DFT results

## InP (indium monophosphide), defect pair of a hydrogen interstitial defect and a hydrogen interstitial defect (H_i–H_i), energetically preferred configuration in each charge state
DD-r2SCAN results
remark: the pair may not be bound
(0/2+) defect level above the top of the valence band: 0.15 eV
rate of change with pressure of E_T − E_V for the (+2/0) level: -71 meV/GPa
pressure coefficient of the depth of the (+2/0) charge transition level below the conduction band edge: 159 meV/GPa

## free pair of neutral helium and cadmium atoms, lowest electronic state found, unrestricted calculation
scalar-relativistic r2SCAN results
⟨S**2⟩ at r = 0.7 Å: 0.00
⟨S**2⟩ at r = 0.8 Å: 0.00
⟨S**2⟩ at r = 0.9 Å: 0.00
⟨S**2⟩ at r = 1 Å: 0.00
⟨S**2⟩ at r = 1.1 Å: 0.00
⟨S**2⟩ at r = 1.2 Å: 0.00

## NaCl-type MgO with 1 Be substituted for Mg per 16 formula units, strained (111) film, lattice-matched in plane to NbN, space group No. 8, Cm
PBEsol results
remark: not checked against measurements
wavenumber of the lowest-lying optic mode at the Brillouin-zone centre (32-atom cell, no LO–TO splitting): 165 1/cm
highest Γ-point optical phonon frequency (32-atom cell, without LO-TO splitting): 762 1/cm

## amorphous-phase InGaZnO4, Zn atom (bonded to 4 O; 3.22 Å from the defect) at an O vacancy holding one H (charge -1; as H on metal; the missing O was bonded to 1 In, 1 Ga and 2 Zn; nearest metals Ga at 1.7 Å, Zn at 2.0 Å, Zn at 2.4 Å, In at 3.1 Å and Ga at 3.2 Å)
HSE06 on r2SCAN geometries results
remark: such values missed their lab check; a learned potential made the glass; it may ionize in a larger cell; metals trap two of the electrons, and in HSE06 such forms are almost never as stable as charge +1
⁶⁷Zn NMR quadrupolar coupling parameter C_Q: 21.9 MHz

## free pair of neutral sodium and tungsten atoms, lowest electronic state obtained, classical binary collision, repulsive part of the potential only, energy in the centre-of-mass frame
scalar-relativistic r2SCAN results
remark: not checked against measurements
momentum-transport cross section for collisions at 100 eV: 3.64 Å²
momentum-transport cross section for collisions at 300 eV: 2.11 Å²
momentum-transport cross section for collisions at 1000 eV: 1.09 Å²
momentum-transport cross section for collisions at 3000 eV: 0.547 Å²

## α-trisilicon tetranitride, tin replacing silicon (Sn_Si), at the 6c position, 4 × N at ⟨d⟩ = 1.74 Å
HSE06 results
nearest-neighbor Sn-N distance (charge state 0): 1.95 Å
tin displacement from the lattice site in the 0 charge state: 0.10 Å
nearest-neighbor Sn-N distance (charge state -2): 2.16 Å
tin displacement from the lattice site in the -2 charge state: 1.84 Å

## Ge on the Al site at the 180° domain boundary on the (11-20) plane in wurtzite AlN, (11-20) armchair IDB, defect in the +1 charge state, 107 Å² of wall per defect, wall constrained to stay flat while moving
r2SCAN+rVV10 results
remark: not checked against measurements; uncorrected for its images' field, which can attract the wall
easier-direction activation barrier for a domain-wall step across the defect: 2.264 eV
barrier to the wall stepping through the defect in the less favourable direction: 2.264 eV
overall barrier to wall passage through the defect, lower-barrier direction: 2.347 eV
overall DW propagation barrier across the defect site (harder direction): 2.347 eV

## electron-induced breakup of a free Mg(SH) molecule into atomic magnesium, the SH⁺ cation and 2 outgoing electrons
B2GP-PLYP-D3(BJ)//ωB97X-D3(BJ) results
remark: not checked against measurements
thermodynamic energy threshold E_thr at 0 K: 12.30 eV

## BP (boron monophosphide) (No. 216), Mg substituting for B at the (111) coherent twin boundary, rotation twin, q = -1
r2SCAN (VASP) results
remark: not checked against measurements; uncertain by about 0.005 eV from the potential step across the fault
dopant segregation energy at the site closest to the fault plane, taken from the side of the polar fault with the lower dopant energy, negative values meaning segregation is favored: -0.092 eV
minimum segregation energy over sites near the planar fault, for the side of the polar fault on which the defect has the lower energy, negative if bound to the fault: -0.202 eV

## gas-phase proton-transfer reaction SiCl4 + H2O2 → SiCl3OOH + HCl
ωB97X-D3(BJ) results
Si–Cl interatomic distance for the bond that reacts in the first reactant: 2.02 Å
first-reactant Mayer bond order for the Si–Cl bond that undergoes reaction: 1.25
q_Hirshfeld(Si) in the first reactant: 0.34 e
length of the reacting H–O bond in the second reactant: 0.97 Å
second-reactant Mayer bond order for the H–O bond that undergoes reaction: 0.98

## wurtzite InN (P63mc), vacancy on N's site, charge +3, no free-carrier scattering, 1e20 defects/cm³, averaged over directions
PBEsol (partly with r2SCAN force constants) + T-matrix and Boltzmann transport results
remark: the same calculation in r2SCAN missed its lab check on dopants that give free carriers; the defect's scattering is probably a little low; the host's gap nearly or wholly closes in this functional; a lower structure may have been missed; this charge state may not be the stable one
phonon thermal conductivity k_ph at 300 K for a Casimir length of 20 nm: 8.08 W/mK
phonon thermal conductivity k_ph at 300 K for a Casimir length of 100 nm: 15.5 W/mK
phonon thermal conductivity k_ph at 300 K for a Casimir length of 1000 nm: 25.0 W/mK

## amorphous In-Ga-Zn oxide (In:Ga:Zn = 4:2:3), In atom (bonded to 5 O; 3.40 Å from the defect) at interstitial H (charge -1; as a hydroxyl; nearest metals Ga at 2.2 Å, Zn at 2.2 Å, Ga at 2.5 Å, Zn at 2.6 Å and In at 3.1 Å)
HSE06 on r2SCAN geometries results
remark: such values missed their lab check, which had only other elements; a learned potential made the glass; metals trap two of the electrons, and in HSE06 such forms are almost never as stable as charge +1; includes a lasting rearrangement of the glass
C_Q(¹¹⁵In): -312 MHz

## Si (elemental silicon), defect pair of a nitrogen interstitial defect and a tin substitutional (N_i–Sn_Si), charge +1, Cs symmetry, local vibrational mode: the 3rd highest of 3, mostly of atoms other than the defect's N
HSE06 at r2SCAN's lattice results
remark: the structure may be metastable in r2SCAN
ω_harm (64-site cell, 1 k-point): 551 1/cm

## a shorted capacitor of wurtzite AlN (0001) between VN(001) electrodes, 8 cation planes thick, rock-salt VN strained to fit the film, abrupt single-domain model
spin-polarized r2SCAN+rVV10 on geometries relaxed without spin results
remark: the same calculation in r2SCAN+rVV10 missed its lab check; the electrode is strained by up to 7.3%; an electrode reconstructed; sensitive to spin; includes any change in the interface's bonding
ferroelectric modulation of the electron barrier height (polarisation away from minus towards the electrode): 0.05 eV

## greenockite (cadmium(II) sulfide), copper replacing cadmium (Cu_Cd)
DD-RSH-CAM results
remark: a charge may not be stable; a lower state may be missing; this method missed its lab check on levels
zero-phonon line for electron capture in charge state 0: 0.51 eV
relaxation energy for electron capture in charge state 0: 0.29 eV
mean phonon energy ħω for electron capture at q = 0: 28 meV
lower bound on the Huang–Rhys factor S for electron capture in charge state 0: 10.4
classical electron capture barrier for charge state 0: 0.05 eV

## amorphous Nb2O5, one Ne atom, at one cell's lowest site, centred 2.89 Å from the nearest atom of the undisturbed glass, closest contact Ne to O 2.91 Å
r2SCAN+rVV10 results
remark: not checked against measurements; a learned potential made the glass
dissolution energy (referenced to the free gas, negative if favorable): -0.16 eV
zero-point energy correction to the solution energy: 0.01 eV